originally adsorbate-free (101) facet of anatase TiO<sub>2</sub> after an uptake of 7.8 HCl per nm², removal of one surface atom as H2O(g), 1.16 nm² cell by r2SCAN+rVV10 (remark: not checked against measurements; an upper bound) → removal energy at the easiest site found, with any ligands taken from the surface 0.65 eV